transition-state theory on rev-vdW-DF2//r²SCAN+rVV10 run on bare cubic TaN(100), distorted, MoO2Cl2 adsorbed on a full inhibitor layer of bis(dimethylamino)dimethylsilane (bound by SiMe2(NMe2)2 → SiC4H12N* + C2H6N*; 1.3 per nm²), less one molecule per cell,, 1.54 nm² supercell, gas pressure 10 Pa (remark: not checked against measurements; its electronic state is in doubt; the ideal slab's distortion is peculiar to this cell; with estimated vibrations) finished: log10 of the equilibrium site occupancy (fraction of sites) by the intact molecule at 400 °C, neglecting reactions = 0.0
rev-vdW-DF2//r²SCAN+rVV10 run on product state of Mo(cht)(CO)₃ → Mo(cht)(CO)₂* + CO on amorphous HfO₂ with 6.7 OH per nm², reaction Mo(cht)(CO)2* + H2 → Mo(cht)(CO)2(H2) (which leaves the surface), 1.19 nm² periodic slab model (remark: not checked against measurements; a higher saddle may lie on the way; one patch of a glass that a learned potential made; the precursor's own reaction is doubtful; the reference surface relaxed to a lower form; the surface rearranged as it relaxed) finished: surface reaction barrier starting from the adsorbed state = 0.75 eV, ETS − E(separated reactants) = 0.65 eV
transition-state theory on optB88-vdW//r²SCAN+rVV10 run on clean NiSi(010) (Pnma setting, b the shortest axis), reaction MoO2Cl2 → MoO2Cl* + Cl* at a full inhibitor layer of butanethiol (bound by BuSH → C4H9S* + H*; 4.4 per nm²), less one molecule per cell,, 1.13 nm² supercell, gas pressure 10 Pa (remark: not checked against measurements; from a constrained structure, not a true saddle; the reference layer relaxed to a lower form; the slab has a lower form; the top may be a constrained point on the way into the layer; with estimated vibrations) finished: common logarithm of the forward reaction rate coefficient (per second, from the adsorbed state) at 400 °C = 10.1
transition-state theory on optB88-vdW//r²SCAN+rVV10 run on clean copper (111) surface, reaction Ru(EtCp)2 → C14H17Ru* + H* (by C-H scission; Ru(EtCp)2 = bis(ethylcyclopentadienyl)ruthenium) at a full inhibitor layer of isopropanol (bound by iPrOH → C3H7O* + ½ H2; 3.4 per nm²), less one molecule per cell,, 1.48 nm² supercell, gas pressure 10 Pa (remark: not checked against measurements; the inhibitors move aside, over an unknown barrier; with estimated vibrations) finished: Ea(from adsorbed state, 250 °C) in the Arrhenius rate law = 1.35 eV, common logarithm of the forward reaction rate coefficient (per second, from the adsorbed state) at 250 °C = 0.8, log10 of the backward rate constant (s⁻¹) at 250 °C = 7.7, log10 of the reactive sticking probability at 250 °C = -7.5
transition-state theory on optB88-vdW//r²SCAN+rVV10 run on bare Mo(110), tris(tert-butoxy)(hydroxy)silane adsorbed on a full inhibitor layer of butanethiol (bound by BuSH → C4H9S* + ½ H2; 5.9 per nm²), 1.54 nm² cell (remark: not checked against measurements; with estimated vibrations) finished: common logarithm of k_des in s⁻¹ for the molecularly adsorbed species leaving intact at 150 °C = 10.4, common logarithm of k_des in s⁻¹ for the molecularly adsorbed species leaving intact at 250 °C = 12.2
optB88-vdW//r²SCAN+rVV10 run on clean tungsten (110) surface, reaction Hf(NMe2)4 → C8H23HfN4* + H* (by C-H scission; Hf(NMe2)4 = tetrakis(dimethylamido)hafnium) at a full inhibitor layer of aniline (bound by aniline → C6H6N* + ½ H2; 2.7 per nm²), 1.48 nm² periodic slab model (remark: not checked against measurements; the inhibitors move aside, over an unknown barrier) finished: adsorbed-product state energy with respect to the isolated reactants = -0.64 eV
r²SCAN+rVV10 run on amorphous SiO₂ with 4.1×10¹⁴ OH/cm², reaction O-H* + MoCl5 → O-MoCl4* + HCl at a full inhibitor layer of (dimethylamino)dimethyl(octyl)silane (bound by SiMe2(nOct)(NMe2) + H* → SiC10H23* + C2H7N; 2.8 per nm²), 1.45 nm² periodic slab model (remark: an unconfirmed saddle; one patch of a glass that a learned potential made; the slab has a lower form) finished: H–Cl distance of the forming or breaking bond in the activated complex = 1.46 Å, Mo–O distance of the forming or breaking bond in the activated complex = 2.09 Å, O–H distance of the forming or breaking bond in the activated complex = 1.24 Å, Mo–Cl distance of the forming or breaking bond in the activated complex = 3.05 Å
transition-state theory on HSE06-D3(BJ)//r²SCAN+rVV10 run on H-terminated 4H-SiC(0001) (one H per surface Si atom), tetrakis(ethylmethylamido)hafnium adsorbed, 1.56 nm² periodic slab model (remark: not checked against measurements; on the hexagonally stacked one of this polytype's two terraces) finished: common logarithm of k_des in s⁻¹ for the molecularly adsorbed species leaving intact at 150 °C = 9.9, common logarithm of k_des in s⁻¹ for the molecularly adsorbed species leaving intact at 250 °C = 11.7, common logarithm of k_des in s⁻¹ for the molecularly adsorbed species leaving intact at 350 °C = 12.8
transition-state theory on optB88-vdW//r²SCAN+rVV10 run on bare Ru(0001), tris(acetylacetonato)ruthenium adsorbed on a full inhibitor layer of (dimethylamino)trimethylsilane (bound by SiMe3(NMe2) → SiC5H14N* + ½ H2; 1.9 per nm²), less one molecule per cell,, 1.57 nm² cell, gas at 10 Pa (remark: not checked against measurements; with estimated vibrations) finished: log10 of the equilibrium site occupancy (fraction of sites) by the intact molecule at 250 °C, neglecting reactions = -7.5
optB88-vdW//r²SCAN+rVV10 run on amorphous Al2O3 with 7.2 OH per nm², carrying the product of O-H* + CoCp(CO)2 → O-Co(CO)2* + CpH, reaction Co(CO)2* + H2 → CoH(CO)2* + H* (with that H on an atom that held the fragment), 1.11 nm² cell (remark: not checked against measurements; one patch of a glass that a learned potential made; the slab has a lower form) finished: surface reaction barrier starting from the adsorbed state = 0.91 eV, ETS − E(separated reactants) = 0.80 eV, adsorbed-product state energy with respect to the isolated reactants = 0.36 eV
transition-state theory on HSE06-D3(BJ)//r²SCAN+rVV10 run on amorphous MoO₃ with 4.1 × 10¹⁴ OH/cm² (model of Mo native oxide), reaction [C2H5O]* + Ru(tmm)(CO)3 → [C2H5O]Ru(tmm)(CO)2* + CO (Ru(tmm)(CO)3 = tricarbonyl(trimethylenemethane)ruthenium) at a full inhibitor layer of ethanol (bound by EtOH + OH* → C2H5O* + H2O; 3.4 per nm²), less one molecule per cell,, 1.46 nm² supercell, gas pressure 10 Pa (remark: not checked against measurements; from a constrained structure, not a true saddle; one patch of a glass that a learned potential made; with estimated vibrations) finished: common logarithm of the forward reaction rate coefficient (per second, from the adsorbed state) at 250 °C = -7.6
transition-state theory on rev-vdW-DF2//r²SCAN+rVV10 run on a-Si₃N₄ surface bearing 4.3 NH₂ groups and 4.3 NH groups per nm², reaction N-H* + Hf(NMe2)4 → N-Hf(NMe2)3* + HNMe2 (Hf(NMe2)4 = tetrakis(dimethylamido)hafnium) at a full inhibitor layer of octylphosphonic acid (bound by OctPO3H2 + NH2* → PC8H18O3* + NH3; 4.3 per nm²), less one molecule per cell,, 1.16 nm² supercell, gas pressure 10 Pa (remark: not checked against measurements; from a constrained structure, not a true saddle; its edge-sharing tetrahedra may be unusually reactive; one patch of a glass that a learned potential made; the final products' energy is unknown; the reference layer relaxed to a lower form; the slab has a lower form; with estimated vibrations) finished: base-10 logarithm of the per-site net rate in s⁻¹ at 150 °C, assuming no competing reactions = -66.5, base-10 logarithm of the per-site net rate in s⁻¹ at 250 °C, assuming no competing reactions = -55.1, base-10 logarithm of the per-site net rate in s⁻¹ at 350 °C, assuming no competing reactions = -47.3
transition-state theory on optB88-vdW//r²SCAN+rVV10 run on bare (100) face of TiN, reaction [C6H6N]* + InMe3 → Me* + [C6H6N]InMe2* (InMe3 = trimethylindium) at a full inhibitor layer of aniline (bound by aniline → C6H6N* + ½ H2; 4.5 per nm²), less one molecule per cell,, 1.78 nm² supercell, gas pressure 10 Pa (remark: not checked against measurements; the product can fall back, so it assumes a further step that takes 1 s; with estimated vibrations) finished: base-10 logarithm of the per-site net rate in s⁻¹ at 150 °C, assuming no competing reactions = -8.1, base-10 logarithm of the per-site net rate in s⁻¹ at 250 °C, assuming no competing reactions = -9.3, base-10 logarithm of the per-site net rate in s⁻¹ at 350 °C, assuming no competing reactions = -10.1
transition-state theory on ωB97M-V//r²SCAN+rVV10 run on Ge(100)-(2×1):H with one H per dimer atom, SiHCl3 adsorbed, 1.28 nm² supercell, gas pressure 10 Pa (remark: not checked against measurements) finished: log10 of the equilibrium site occupancy (fraction of sites) by the intact molecule at 250 °C, neglecting reactions = -8.7
transition-state theory on optB88-vdW//r²SCAN+rVV10 run on wurtzite CoO(0001) with 5.7 bridging OH per nm² (a model of cobalt's native oxide), carrying the product of MoOF4 → MoOF3* + F*, H2 adsorbed, 1.40 nm² periodic slab model (remark: not checked against measurements; the precursor's own reaction is doubtful; this method nearly closes the oxide's gap) finished: kB T² d ln k_des/dT for molecular desorption at 250 °C = 0.02 eV, common logarithm of k_des in s⁻¹ for the molecularly adsorbed species leaving intact at 150 °C = 12.6, common logarithm of k_des in s⁻¹ for the molecularly adsorbed species leaving intact at 250 °C = 12.7, common logarithm of k_des in s⁻¹ for the molecularly adsorbed species leaving intact at 350 °C = 12.7, common logarithm of k_des in s⁻¹ for the molecularly adsorbed species leaving intact at 450 °C = 12.7
rev-vdW-DF2//r²SCAN+rVV10 run on clean cobalt (0001) surface, reaction CoCp(CO)2 → Co(CO)2* + C5H5* (CoCp(CO)2 = dicarbonyl(cyclopentadienyl)cobalt) at a full inhibitor layer of (dimethylamino)trimethylsilane (bound by SiMe3(NMe2) → SiC5H14N* + ½ H2; 2.0 per nm²), less one molecule per cell,, 1.47 nm² periodic slab model (remark: not checked against measurements; other bonds change too) finished: adsorbed-product state energy with respect to the isolated reactants = -2.46 eV